MnNiGe [P63/mmc] (spins up-down-up-down) was studied in r2SCAN (remark: doubtful), where its energy relative to the parallel start equals 100.4 meV per Mn atom.

Within LDA, orthorhombic MnYC2 [Cmcm] (↑↓↑↓ spin order) (remark: doubtful: it includes the strain energy of another functional's geometry) is found to have an energy relative to the parallel start of -9.890 meV per Mn atom.

Within HSE06, LaMnGe [Pmmn] (spins 90° spiral) (remark: doubtful: it includes the strain energy of another functional's geometry) is found to have an energy relative to the parallel start of -267.3 meV per Mn atom.

tetragonal Ir3Mn [I4/mmm] (120° spiral magnetic order) was studied in LDA (remark: doubtful), where its energy relative to the parallel start equals -29.90 meV per Mn atom.

Within r2SCAN, tetragonal MnYbSb2 [P4/nmm] (↑↓↑↓ spin order) (remark: doubtful) is found to have an energy relative to the parallel start of 146.9 meV per Mn atom.

hexagonal MnSe [P6_3/mmc] (90° spiral magnetic order) was studied in HSE06 (remark: doubtful: the result may owe much to the strain of another method's geometry), where its energy relative to the parallel start equals -158.1 meV per Mn atom.

Within MS-PBEl, monoclinic VMnCoS4 [Cm] (↑↑↓ spin order) (remark: doubtful: it includes the strain energy of another functional's geometry) is found to have an energy relative to the parallel start of 20.72 meV per Mn atom.

Within LDA, orthorhombic Al3PtMn2 [Pmmm] (↑↓↑↓ spin order) (remark: doubtful: it includes the strain energy of another functional's geometry) is found to have an energy relative to the parallel start of -2.457 meV per Mn atom.

cubic PtMn3 [Pm-3n] (↑↑↓ spin order) was studied in TM (remark: doubtful: it includes the strain energy of another functional's geometry), where its energy relative to the parallel start equals -156.1 meV per Mn atom.

Within LDA, cubic Mn4TiSc [F-43m] (up-up-down-down spin configuration) (remark: doubtful: it includes the strain energy of another functional's geometry) is found to have an energy relative to the parallel start of -2.051 meV per Mn atom.

orthorhombic PtRhMnTa [Pmmm] (↑↑↓ spin order) was studied in PBEsol+SOC (remark: doubtful), where its energy relative to the parallel start equals 54.56 meV per Mn atom.

Within r2SCAN, hexagonal GaAl2Mn [P6_3/mmc] (up-up-down-down spin configuration) (remark: doubtful: it includes the strain energy of another functional's geometry) is found to have an energy relative to the parallel start of -45.52 meV per Mn atom.